Calculations on Mo6RhPd (Pm-3) with MACE-MPA-0 (machine-learned potential) yield a G_H of 76.69 GPa, a VRH Young's modulus of 209.5 GPa, an elastic constant C11 of 418.4 GPa, an elastic constant C12 of 181.9 GPa, an elastic constant C44 of 57.00 GPa and a polycrystalline Poisson's ratio ν (Hill average) of 0.366.

With AM05, we obtain for Rh2SrSi2 (I4/mmm, tetragonal) (remark: doubtful: it includes the strain energy of another functional's geometry) an enthalpy of formation of -0.9 eV atom⁻¹.

Calculations on Mn4VTi (P-3m1, trigonal) with PBEsol yield a ρ_calc of 7.484 g cm⁻³, an average nearest-neighbor distance of 2.406 Å, a cell parameter a of 4.634 Å, a c of 7.602 Å and a V-site bond length averaged over the 16 nearest neighbours of 2.733 Å.

With r2SCAN, we obtain for Cu3Pt4Mn (Pmmm, orthorhombic) a D(E) averaged from about 0.2 eV below to about 0.2 eV above E_F of 0.564 states/eV per atom, a spin polarisation near the Fermi level of 16.07 % and a largest local magnetic moment (spin contribution) of 4.072 μ_B.